{"compound": "KNa2O4V", "system": "(100)-oriented film, approximately 14 Å thick, indexed in the ordered unit cell, with S on the outermost O sites", "method": "DFT-r2SCAN", "conduction band minimum below the vacuum level [eV]": 4.30}
{"compound": "Bi2HfMgNi2", "space_group": "I-42d", "system": "(110)-oriented surface, 4.4-Å-thick slab", "method": "MS1", "conduction band minimum below the vacuum level [eV]": 3.76}
{"compound": "BRbS2", "space_group": "R-3c", "system": "(10-11)-oriented surface, 11.2-Å-thick slab", "method": "DFT-PBEsol", "conduction band minimum below the vacuum level [eV]": 2.66}
{"compound": "AsBa2NZn", "space_group": "P2_1/m", "system": "(010)-oriented surface, 8.3-Å-thick slab", "method": "HISS", "conduction band minimum below the vacuum level [eV]": 1.80}
{"compound": "ordered In0.5Al0.5As0.5Sb0.5", "space_group": "P3m1", "system": "(11-20)-oriented surface, 4.3-Å-thick slab", "method": "DFT-PBEsol", "conduction band minimum below the vacuum level [eV]": 3.75}
{"compound": "Cs2F4Hg", "space_group": "I4/mmm", "system": "(001)-oriented surface, 21.4-Å-thick slab", "method": "DFT (LDA)", "conduction band minimum below the vacuum level [eV]": 3.17}
{"compound": "double perovskite O6SbSr2Y", "system": "(010)-oriented surface, 5.9-Å-thick slab", "method": "DFT-HSE06", "conduction band minimum below the vacuum level [eV]": 2.02}
{"compound": "PbSn2Te3", "space_group": "Immm", "system": "(010)-oriented surface, 9.5-Å-thick slab", "method": "SCAN", "conduction band minimum below the vacuum level [eV]": 3.85}
{"compound": "InSSbSn", "space_group": "R3m", "system": "(11-20)-oriented surface, 4.8-Å-thick slab", "method": "HISS+SOC", "conduction band minimum below the vacuum level [eV]": 3.80}
{"compound": "AlBCu2Se4", "space_group": "I-4", "system": "(100)-oriented surface, 10.8-Å-thick slab", "method": "DFT-HSE06", "conduction band minimum below the vacuum level [eV]": 5.02}
{"compound": "zirconium dioxide", "space_group": "C2/m", "system": "(110)-oriented surface, 9.0-Å-thick slab", "experiment": "ZrO2 (phase not stated): electron affinity = 2.07 eV", "method": "DFT-HSE06", "conduction band minimum below the vacuum level [eV]": 2.28}
{"compound": "CGe3", "space_group": "R-3m", "system": "(11-20)-oriented surface, 3.6-Å-thick slab", "method": "DFT-PBEsol", "conduction band minimum below the vacuum level [eV]": 4.41}